HSE06 run on Ba4Sr6PdPt (C2/m) finished: calculated band gap = 0.0 eV
r2SCAN+D3(BJ) run on 1T-VSe2 (P-3m1), -0.8% biaxial strain in the (0001) plane finished: volume = 20 Å³/atom
r²SCAN run on Al2B3N5 (Imm2) (remark: without LO-TO splitting) finished: top optical phonon = 1067 cm-1
HSE12 run on NiPt2Au9 (C2/m), +3% equibiaxial strain in (001) finished: mean in-plane stress, positive in tension = 4.503 GPa
r2SCAN+D3(BJ)-ATM run on LiZrPdGa (I-4m2) finished: volume = 15 Å³/atom
BEEF-vdW run on MgZn2S3 (P-4m2) finished: volume = 21 Å³/atom
PBEsol run on HfCuSi2 (P4/nmm) (remark: without LO-TO splitting) finished: top optical phonon = 363 cm-1
PET-OMat-S (machine-learned potential) run on VWMo2Si8 (P4/mmm) finished: lowest optical phonon at the zone centre (negative if imaginary) = 103.7 cm⁻¹
vdW-DF3-opt2 run on La2CdCuSi2 (P-6m2) finished: density of states within about 0.2 eV of the Fermi level = 0.807 states/eV per atom
r²SCAN run on Mg4ZnO5 (R-3m) finished: energy of formation = -2.7 eV/atom
HSE06 run on YZrNi4Al2 (P-6m2) finished: calculated band gap = 0.0 eV
HISS run on HfTiSe4 (C2/c) finished: calculated band gap = 0.9 eV
PBEsol run on Mg2GaSi (Amm2), ε = -2.25% along [100], all other strain components zero finished: lowest optical phonon at the zone centre (negative if imaginary) = 121.5 cm⁻¹
r²SCAN run on Pd2Si (R-3m) finished: resistivity from phonons at 300 K (in the basal plane) = 6.610 μΩ cm, resistivity from phonons at 300 K (along c) = 8.824 μΩ cm, electron-phonon coupling constant λ = 0.222, electrons' mean free path at 300 K = 18.71 nm; vs experiment: Pd2Si (Fe2P type, P-62m): resistivity 18.9 μΩ cm (single crystal, in the basal plane, 298 K), resistivity 13.7 μΩ cm (single crystal, along c, 298 K)
BEEF-vdW run on Zr2Ge (I4/mcm) finished: volume = 20 Å³/atom
rev-vdW-DF2 run on Cu3Ni2 (C2/m), cell parameters taken from Mo3Ni2 finished: density of states within about 0.2 eV of the Fermi level = 1.103 states/eV per atom
r²SCAN run on MgCd2Zn3S6 (Pmm2) finished: lowest optical phonon at the zone centre (negative if imaginary) = 41.58 cm⁻¹, mean lattice thermal conductivity at 300 K = 8.910 W/(m K), mean lattice thermal conductivity at 300 K with a single isotope of each element = 9.297 W/(m K)
PET-MAD-S 1.6 (machine-learned potential) run on Sc3AgZn3Si2 (P-62m) finished: elastic constant C44 = 77.29 GPa, Poisson's ratio (Hill average) = 0.244, longitudinal speed of sound in a polycrystal = 5.637 km/s, transverse speed of sound in a polycrystal = 3.281 km/s, elastic Debye temperature = 422.4 K
r2SCAN+D3(BJ)-ATM run on Mg5S4Te (I-4m2), -2% equibiaxial strain in (001) (remark: without LO-TO splitting) finished: top optical phonon = 409 cm-1
r²SCAN run on Au2GeSe3 (Cc) finished: volume = 26 Å³/atom
PBEsol run on Na2SrGeI6 (R3) (remark: without LO-TO splitting) finished: top optical phonon = 153 cm-1
GW (G0W0@r2SCAN) run on ReAlGe (P4/nmm), cell parameters taken from ReAlSi finished: calculated band gap = 0.3 eV
WC run on TaCu3 (Pm-3m), cell parameters taken from VCu3 finished: lowest optical phonon at the zone centre (negative if imaginary) = 130.1 cm⁻¹
HISS+SOC run on InPd2Cu (Fm-3m) finished: volume = 15 Å³/atom
LDA run on TaNb2Mo5 (I4/mmm) finished: density of states within about 0.2 eV of the Fermi level = 0.518 states/eV per atom
vdW-DF3-opt2 run on MgAg2Te2 (P-3m1) finished: lowest optical phonon at the zone centre (negative if imaginary) = 63.06 cm⁻¹
PBEsol run on ZnHgSeTe (P3m1) (remark: without LO-TO splitting) finished: top optical phonon = 212 cm-1
PBEsol run on hexagonal Pd2Ge (P-62m), -2% biaxial strain in the (0001) plane finished: volume = 15 Å³/atom
PBEsol run on GaAl6As5Sb2 (R3m) finished: bulk modulus = 65 GPa
LDA run on Hf4CB3 (Pm-3m) finished: energy of formation = -0.6 eV/atom
r²SCAN run on CdSn3Se4 (P4/mmm) finished: lattice constant a = 4.215 Å, lattice constant c = 11.82 Å, density = 6.203 g/cm³, mean distance to the nearest neighbour = 2.886 Å
GFN1-xTB (tight binding) run on WSi5C6 (P3m1) finished: elastic constant C33 = 416.1 GPa, elastic constant C44 = 92.81 GPa, Poisson's ratio (Hill average) = 0.264, longitudinal speed of sound in a polycrystal = 8.525 km/s, transverse speed of sound in a polycrystal = 4.831 km/s, elastic Debye temperature = 704.9 K